| formula | space group | theory | other spins edge below the valence band top [eV] | other spins edge above the conduction band bottom [eV] |
|---|---|---|---|---|
| LaCrP2O8 | P-3, #147 | r2SCAN+U | 0.84 | 0.31 |
| VTlI4 | P-1, #2 | r2SCAN+U+rVV10 | 0.06 | 1.70 |
| Cr2YCaO8 | F222, #22 | r2SCAN+U | 2.20 | 0.17 |
| K3TiF6 | P-1 | r2SCAN+U | 4.61 | 0.64 |
| V5W(PO4)6 | P1 | r2SCAN+U | 0.43 | 0.17 |
| Sn2CrF11 | Iba2, #45 | r2SCAN+U | 1.21 | 0.96 |
| USrKBr6 | P-31c, #163 | r2SCAN+U | 2.47 | 0.40 |
| Co3PbCs2F12 | P-1, #2 | r2SCAN+U | 0.68 | 0.02 |